{"formula": "oxygen vacancy near the SiO2/GaN(1-100) interface", "case": "at a depth of 2.2 Å in amorphous SiO2 from interface 2, 2-fold coordinated by Si", "xc": "HISS", "remark": "one site in one model; shallow levels aren't counted", "q(E_F = E_VBM), GaN [e]": 2, "most stable defect charge when the Fermi energy is at the bottom of the GaN conduction band [e]": 0.00}
{"formula": "interstitial H near the interface of pseudomorphic Al0.25Ga0.75N on GaN(0001)", "case": "5.0 Å into the Al0.25Ga0.75N from interface 1, the Ga face, (0001), of GaN against Al0.25Ga0.75N, bonded to 1 Ga + 1 N at charge +1, bonded to 1 Al + 2 Ga at charge -1", "xc": "r2SCAN meta-GGA", "remark": "one site in one model; shallow levels aren't counted", "q(E_F = E_VBM), GaN [e]": 1, "most stable defect charge when the Fermi energy is at the bottom of the GaN conduction band [e]": -1}
{"formula": "N dangling bond (backed by three Ga) with S in place of the N near the interface of Al2SiO5 on GaN(0001)", "case": "interface 2 (Al2SiO5 on N-polar GaN(000-1)), 1.2 Å into the GaN", "xc": "TASK", "remark": "one site in one model; shallow levels aren't counted", "q(E_F = E_VBM), GaN [e]": 1, "most stable defect charge when the Fermi energy is at the bottom of the GaN conduction band [e]": 0.00}
{"formula": "an N vacancy near the interface of Al2O3 on GaN(0001)", "case": "3.5 Å into the GaN from interface 2, the N face, (000-1), of GaN against Al2O3, at a site bonded to 4 Ga", "xc": "HISS", "remark": "one site in one model; shallow levels aren't counted", "q(E_F = E_VBM), GaN [e]": 3, "most stable defect charge when the Fermi energy is at the bottom of the GaN conduction band [e]": -1}
{"formula": "N vacancy near the Si3N4/GaN interface, polar faces of GaN", "case": "3.9 Å deep in GaN from interface 1, the Ga-polar (0001) face of GaN in contact with Si3N4, 4-fold Ga coordinated", "xc": "r2SCAN meta-GGA", "remark": "one site in one model; shallow levels aren't counted", "q(E_F = E_VBM), GaN [e]": 1, "most stable defect charge when the Fermi energy is at the bottom of the GaN conduction band [e]": 0.00}
{"formula": "near-interface Ga dangling bond with three N back-bonds at HfO2/GaN(0001)", "case": "interface 1 (HfO2 on Ga-polar GaN(0001)), 0.7 Å into the GaN", "xc": "HSE06 hybrid DFT", "remark": "one site in one model; shallow levels aren't counted", "q(E_F = E_VBM), GaN [e]": 1, "most stable defect charge when the Fermi energy is at the bottom of the GaN conduction band [e]": 0.00}